CH$_{3}$OH* dissociation into CH$_{2}$OH* + H* on the Mo(321) surface at an acac coverage of 1.8 nm⁻², 1.67 nm² cell, acac: acetylacetonate | RPBE//rev-vdW-DF2 (remark: the layer has a lower arrangement that the search missed) | activation barrier from the adsorbed reactant: 0.92 eV | reverse activation barrier from the separately adsorbed products: 0.97 eV
molybdenum monophosphide (P$\bar{6}$m2, hexagonal), diffusion of interstitial oxygen | PBEsol on rescaled r2SCAN geometries (remark: not checked against measurements) | migration barrier for diffusion in three dimensions (without zero-point energy): 2.25 eV | migration barrier for diffusion in three dimensions (with zero-point energy from r2SCAN): 2.23 eV
non-crystalline Ga$_{2}$O$_{3}$, O atom (bonded to 3 Ga; 3.80 Å from the defect) at an O vacancy holding two H (charge 0; as two H on metals; the missing O was bonded to 3 Ga; nearest metals Ga at 1.6 Å, Ga at 2.0 Å, Ga at 2.1 Å, Ga at 3.0 Å and Ga at 3.6 Å) | LAK on r2SCAN geometries (remark: such values missed their lab check; a learned potential made the glass) | quadrupole coupling C_Q of ¹⁷O: 4.98 MHz
amorphous In-Ga-Zn oxide (In:Ga:Zn = 1:1:2), Zn atom (bonded to 4 O; 2.52 Å from the defect) at interstitial H (charge -1; as a hydroxyl; nearest metals Zn at 2.4 Å, Zn at 2.4 Å, Zn at 2.5 Å, Zn at 2.8 Å and In at 2.9 Å) | HSE06 on r2SCAN geometries (remark: such values missed their lab check; a learned potential made the glass; it may ionize in a larger cell; metals trap two of the electrons, and in HSE06 such forms are almost never as stable as charge +1; includes a lasting rearrangement of the glass; the sign means little, as η is near 1) | quadrupole coupling C_Q of ⁶⁷Zn: -18.4 MHz
Al$_{3}$Ir(01$\bar{1}$2) (P6$_{3}$/mmc, hexagonal), aluminum atom 0.52 Å under the outermost atom of a relaxed 16.0 Å Na$_{3}$As-type slab, 1×1 surface unit cell, cut between layers 0.89 Å apart, iridium and aluminum exposed on each face | DFT-r2SCAN | outward displacement from the bulk site: 0.20 Å | lateral displacement from the bulk site: 0.16 Å | Bader charge: 0.86 e | shortest Al-Al distance: 2.676 Å
hydroxylated α-cristobalite SiO$_{2}$(101) (single silanols, 4.9 OH/nm²), band of the Si-O stretch of OH bonded to Si (mixed with the motion of the slab's own bonds; the higher in wavenumber of 2 such; 2 modes per cell) at the reacting site after the step O-HfCl3* + H2O → O-HfCl2(OH)* + HCl (earlier: HfCl4 binds at O-H and loses Cl as HCl), A$_{cell}$ = 1.6 nm² | rev-vdW-DF2 (remark: not checked against measurements; the product may have lower forms) | infrared intensity (per cell, field normal to the surface): 11 km/mol
bare Ru(0001), band of the C-H stretch of CH3 bonded to N (the 2nd highest in wavenumber of 3 such; one mode per cell) at the reacting site after the step SiMe3* → SiMe2* + Me* (earlier: SiMe3(NMe2) dissociates at its bond to NMe2), 1.0 nm² cell | DFT-PBEsol (remark: the product may have lower forms) | mean length of the stretching bonds: 1.121 Å
TaB2 (P6/mmm), C migration by the interstitial mechanism, in the fastest direction, within the (001) plane | PBEsol + harmonic transition-state theory on rescaled r2SCAN geometries and vibrations (remark: not checked against measurements; the real crystal is probably full of vacancies, unlike this ideal one; most of the impurity would be trapped at vacancies, so a measured diffusivity would be lower) | log10 of the diffusivity in m²/s (100 °C): -15.9 | log10 of the diffusivity in m²/s (400 °C): -11.5 | log10 of the diffusivity in m²/s (800 °C): -9.5 | activation energy of diffusion (Arrhenius slope at 400 °C): 0.73 eV | log10 of the diffusion prefactor D0 in m²/s (400 °C): -6.0
HO$_{2}$⁻-mediated Si–H bond oxidation of the SiGe model cluster SiH(GeH$_{3}$)(OH)–H in aqueous solution, 1 M etchant, +3 explicit H2O, multi-step oxidation | LC-ωPBE-D3(BJ)/SMD//B3LYP-D4 (remark: this method missed its lab check) | Gibbs energy of the reactant complex relative to the separated reactants (25 °C): -11.1 kJ/mol | Gibbs energy of the first transition state relative to the separated reactants (Si-O forms, 25 °C): 26.7 kJ/mol | Gibbs energy of the intermediate relative to the separated reactants (adduct, 25 °C): -2.4 kJ/mol | Gibbs energy of the second transition state relative to the separated reactants (H-O forms, Si-H breaks, O-O breaks and H transfer, 25 °C): 76.4 kJ/mol | Gibbs energy of the product complex relative to the separated reactants (25 °C): -444.0 kJ/mol
first transition state in the aqueous cleavage of the Si-O bond of Si(OH)3-OH by H3PO4, 1 further explicit water, etchant at 1 mol/L, associative path; at this point: Si-O forms and H transfer | ωB97M-V/SMD//B3LYP-D4 | Si-O Wiberg bond order (bond to the leaving group): 0.66 | intrinsic atomic orbital charge on the central Si: 1.89 e | intrinsic atomic orbital charge on the leaving O: -0.87 e | Si-O Wiberg bond order (forming bond): 0.39
an As dangling bond (backed by one Al, one Ga and one In) with added OH near the interface of Al2O3 on As-terminated In0.5Ga0.5As(001), 1.1 Å into the In0.5Ga0.5As from interface 1, the upper As-terminated (001) face of In0.5Ga0.5As against Al2O3 | DFT-HSE06 (remark: one site in one model; the site was built around H, so may be tight; a lower structure may be missing; the passivant doesn't stay bonded at the defect; the defect moves or rebonds away from this site; not checked against measurements) | binding energy (positive if bound) relative to a free OH radical (charge 0 before and after): 4.07 eV | binding energy (positive if bound) relative to a free OH radical (Fermi level at the VBM of In0.5Ga0.5As): 3.51 eV | binding energy (positive if bound) relative to a free OH radical (Fermi level at mid-gap of In0.5Ga0.5As): 3.77 eV | binding energy (positive if bound) relative to a free OH radical (Fermi level at the CBM of In0.5Ga0.5As): 4.03 eV
adsorbed Mo(C$_{6}$H$_{6}$)$_{2}$ on Si-terminated Mo$_{3}$Si(110) | optB88-vdW//rev-vdW-DF2 (remark: the same calculation in rev-vdW-DF2 missed its lab check on binding energies) | harmonic free energy of adsorption at 10 Pa (200 °C): 0.19 eV
bilayer of MoSiGeN4 (N-Si-N-Mo-N-Ge-N from the bottom) sliding from AbBcBbA BcCaCcB to AbBcBbA CaAbAaC stacking, stacking order: bottom → top, anions: uppercase | r2SCAN+rVV10 (remark: not checked against measurements) | magnitude of the electrostatic potential step across a lone MoSiGeN4 layer on this lattice: 0.527 V | change in the electrostatic potential step (vacuum above minus below): -241.7 mV | switchable 2D polarization (half the magnitude of the change in the vertical dipole per area): 1.070 pC/m | interlayer binding energy (in AbBcBbA CaAbAaC stacking): 27.11 meV/Å² | sliding barrier (out of AbBcBbA CaAbAaC stacking): 17.25 meV per unit cell | sliding barrier per area (out of AbBcBbA CaAbAaC stacking): 2.300 meV/Å²
iridium (Fm$\bar{3}$m, cubic), solute element Co at the (111)-oriented free surface, unreconstructed vicinal (332) surface, close-packed B-type steps (triangular microfacet), terrace width 12.5 Å, one Co atom per 8.1 Å of step length | DFT-PBEsol (remark: the same calculation in r2SCAN+rVV10 missed its lab check) | binding energy to the step (from its best terrace site to its best step site, positive if it gathers at steps): 0.34 eV | change in the step energy per length (on moving the Co from the terrace to the step): -42 meV/Å | log10 of the ratio of its best step site's occupancy to its best terrace site's (dilute Boltzmann estimate at 25 °C): 5.8 | log10 of the ratio of its best step site's occupancy to its best terrace site's (dilute Boltzmann estimate at 200 °C): 3.6 | log10 of the ratio of its best step site's occupancy to its best terrace site's (dilute Boltzmann estimate at 400 °C): 2.5
layered hexagonal AlN held planar, containing substitutional oxygen on 6.25% of anion sites compensated by vacancies on 2.08% of cation sites, clamped to the wurtzite phase's (0001) plane at -2% biaxial strain, Al47N45O3 cell | r2SCAN+rVV10 | effective coordination number of Al: 3.3 | mean bond length of Al: 1.772 Å | effective coordination number of N: 3.3 | mean bond length of N: 1.775 Å | effective coordination number of O: 2.1 | mean bond length of O: 1.724 Å
a-InGaZnO$_{4}$ (6.9 OH/nm²), band of the Hf-O stretch of OH bonded to Ga and Hf (one mode per cell) at the reacting site after the step O-H* + HfCl4 → O-HfCl3* + HCl, A$_{cell}$ = 1.2 nm² | DFT-PBEsol (remark: not checked against measurements; one small patch, and a learned potential made the glass; the product may have lower forms) | infrared intensity (per cell, field normal to the surface): 13 km/mol